Computed values

r²SCAN predicts that Cr3 N8 Sr8 (C2/m) has an n-type DOS effective mass of 7.6 m_0, a conduction band effective density of states Nc at 300 K of 5.2e+20 cm^-3, an energy separation to the next conduction band of the same spin of 0.00 eV, a hole mass of 2.7 m_0, a m*_DOS,h of 2.2 m_0 and a hole effective density of states (Nv) at 300 K of 8.3e+19 cm^-3. r²SCAN gives Ba1 Nb1 O6 V1 (P3) an n-type DOS effective mass of 15 m_0, a conduction band effective density of states Nc at 300 K of 1.5e+21 cm^-3, a CB1–CB2 separation of 0.03 eV, a hole mass of 2.5 m_0, a m*_DOS,h of 2.3 m_0 and a hole effective density of states (Nv) at 300 K of 8.5e+19 cm^-3.